HSE06 run on Zn₄MgSe₄Te (Cm) (remark: doubtful) finished: hole conductivity effective mass (directional harmonic mean) = 0.358 m_e
r2SCAN run on W₂LaSi₂C (P4/mmm) finished: heat of formation = -0.44 eV atom⁻¹
LDA run on Ga₃In₃NPSb₄ (Pmm2) finished: mean atomic volume = 25.9 A^3/atom
HSE06 run on Zr₂Ni₂Sn intermetallic (Cmmm), -0.75% (010) biaxial strain (remark: without LO-TO splitting) finished: highest Γ-point phonon frequency = 255 1/cm
MS0 run on Co8B3C (P422) (remark: doubtful) finished: heat of formation = -0.03 eV atom⁻¹
HLE17 run on niobium cobalt silicide NbCoSi (F4̄3m) finished: hole conductivity effective mass (directional harmonic mean) = 0.524 m_e
r2SCAN run on Mg2Cd3S5 (R3m), +1.5% biaxial strain in the (0001) plane, other dimensions held finished: frequency of the lowest Γ-point optical mode (negative values denote imaginary frequencies) = 32.87 1/cm, relative permittivity εr (electronic contribution, averaged over directions) = 4.718, zero-frequency electronic refractive index (directional average) = 2.172, birefringence Δn (ne − no) = -0.027
GFN1-xTB (tight binding) run on Ge₃Si₅ (P4̄m2) finished: mean atomic volume = 22.8 A^3/atom
r²SCAN+D3(BJ) run on molybdenum tungsten sulfide MoWS₆ (P4cc) finished: hole conductivity effective mass (directional harmonic mean) = 1.347 m_e, largest normal-mode wavenumber at the simulation cell's Brillouin-zone center = 566.0 1/cm
r2SCAN run on Sr2BiH2 (I4/mmm) finished: density = 5.453 g/cc, mean nearest-neighbor separation = 2.691 Å, lattice parameter along the a axis = 4.064 Å, c-axis lattice parameter = 14.24 Å, average of the 4 shortest interatomic distances from the H site = 2.464 Å
HSE06 run on HfAu intermetallic (Pmma) finished: density of states N(E) averaged over approximately EF ± 0.2 eV = 0.836 states/eV per atom, average Fermi velocity = 3.913 10⁵ m/s
r²SCAN+rVV10 run on WCo (P4/mmm) finished: heat of formation = 0.18 eV atom⁻¹
r2SCAN run on potassium rhodium sulfide KRhS₂ (P3̄m1) finished: effective mass of electrons = 0.46 m_e
r2SCAN run on Mg4TaNbN6 (Cm) finished: lattice parameter along the a axis = 5.953 Å, lattice parameter b = 10.13 Å, c-axis lattice parameter = 5.240 Å, density = 4.785 g/cc, mean nearest-neighbor separation = 1.975 Å, lattice angle β of the conventional cell = 90.02 degrees
r²SCAN+SOC run on Fr4AgBr3 (Cmmm) (remark: doubtful) finished: hole conductivity effective mass (directional harmonic mean) = 1.629 m_e
WC run on Ga₂S₂Te (I4₁md), -1.5% strain applied along the [100] axis finished: mean atomic volume = 25.2 A^3/atom